First-principles data

Compound  Space group  System  Functional  Remark  Result
Ag$_3$AuSn$_4$Sb$_4$  P-43m, #215  -  r2SCAN  -  ω$_{max}$(Γ) of the simulation cell 110.5 cm-1; ΔE$_{mix}$ vs. F-43m AgSnSb and F-43m AuSnSb -0.020 meV/atom
ordered Ta$_{0.5}$Nb$_{0.5}$W  P4/mmm, #123  -  HSE06  -  mean density of states in a window of roughly ±0.2 eV centred on E$_F$ 0.638 states/eV per atom; average band velocity magnitude at E$_F$ 7.322 10⁵ m/s
Sr$_2$CaMg$_3$  P4/mmm, #123  (1 1 0) surface, film 11.5 angstroms in thickness  HSEsol  -  E$_{vac}$ − E$_F$ 2.9 eV
CoPd$_2$Ni$_5$  R3m, #160  -  AM05  -  mean density of states in a window of roughly ±0.4 eV centred on E$_F$ 1.433 states/eV per atom; spin polarization near the Fermi level -63.64 %; maximum site-projected spin moment 1.767 μ_B
Fe$_2$Pt$_3$Ni$_3$  Pmmm, #47  neutral Ni on the Fe site (Ni$_{\mathrm{Fe}}$), 32-atom supercell, referenced to the pure elements  PET-OMat-S (machine-learned potential)  -  defect formation enthalpy ΔH$_f$ 0.4 eV
ScMnRuSi$_2$  I-4m2, #119  (1 0 0) surface, film 3.9 angstroms in thickness  HSE06  -  computed E$_{gap}$ 0.0 eV
Rh$_2$AgGa$_2$  P4/mbm, #127  (1 0 0) surface, film 7.1 angstroms in thickness  optPBE-vdW  doubtful: it includes the strain energy of another functional's geometry  surface energy σ 1.7 J/m²
Ca$_3$Zn$_{11}$  Immm, #71  -  HSE06  -  volume per atom 19 Å^3/atom
Sc$_2$TiNi$_9$  P4/mmm, #123  neutral interstitial B atom (B$_{\mathrm{i}}$), 48-atom supercell, referenced to the pure elements  HSE06  doubtful: it includes the strain energy of another functional's geometry  defect formation enthalpy ΔH$_f$ -2.5 eV
La2Ni2GeSi  P-6m2  -  PBEsol  -  incompressibility 97 GPa
Y$_2$RuFe$_3$  P6$_3$/mmc, #194  (10-10) surface, film 13.1 angstroms in thickness  HSE06  -  mean density of states in a window of roughly ±0.2 eV centred on E$_F$ 0.446 states/eV per atom; spin polarization near the Fermi level -22.98 %; maximum site-projected spin moment 3.162 μ_B
Zr2NbAu  P4/mmm  (110) surface, 9.7 Å film  HSE03  doubtful: it includes the strain energy of another functional's geometry  surface energy σ 1.8 J/m²
Ta$_2$W$_4$CN$_5$  P3m1, #156  neutral C-site vacancy (V$_{\mathrm{C}}$), supercell of 48 atoms  TM  -  mean density of states in a window of roughly ±0.4 eV centred on E$_F$ 0.332 states/eV per atom
MnIr$_2$Co  I-4m2, #119  (1 0 0) surface, film 3.6 angstroms in thickness  PBEsol  -  net magnetization 1.5 μB per atom
SrNiTeO$_6$  P312, #149  neutral native Sr interstitial (Sr$_{\mathrm{i}}$), 27-atom supercell, referenced to the pure elements  HSE06  doubtful: it includes the strain energy of another functional's geometry  defect formation enthalpy ΔH$_f$ -3.5 eV
TiTa$_2$Si$_2$  P4/mbm, #127  (1 0 0) surface, film 9.9 angstroms in thickness  PBEsol  -  E$_{vac}$ − E$_F$ 4.4 eV
trigonal Al₄GaInP₆  P3m1  Ge substituting for In (Ge_{In}), 1 in 4  PBEsol  -  computed widest gap in the density of states around E$_F$ 1.102 eV; computed E$_{gap}$ (HOMO-LUMO) 0.000 eV
Ge$_3$Si$_2$C  P3m1, #156  (11-20) surface, film 3.7 angstroms in thickness  r2SCAN+rVV10  -  computed E$_{gap}$ 0.7 eV
CaLaIr  Pnma, #62  Sr replacing Ca (Sr$_{\mathrm{Ca}}$), substitution level 1/8  HSE06  doubtful: it includes the strain energy of another functional's geometry  substitution energy E$_{sub}$ 0.2 eV
CaCu$_2$O$_3$  Pmmn, #59  (1 0 0) surface, film 4.1 angstroms in thickness  r2SCAN  -  electron affinity (EA) 4.4 eV
PdFeCu$_3$Ni$_2$  P1, #1  -  PBEsol  -  heat of formation 0.0 eV per atom
ZnAlNO  Pca2$_1$, #29  -  PBEsol  -  incompressibility 170 GPa
Mn$_2$Fe$_2$PdNi$_3$  P4/mmm, #123  (1 1 0) surface, film 5.6 angstroms in thickness  PBEsol  -  net magnetization 2.0 μB per atom
Zr3Au2In  P4/mmm  Ti substituting for Zr (next to 4 Au, 4 In and 4 Zr), 1 in 12  r2SCAN  -  substitution energy E$_{sub}$ 0.4 eV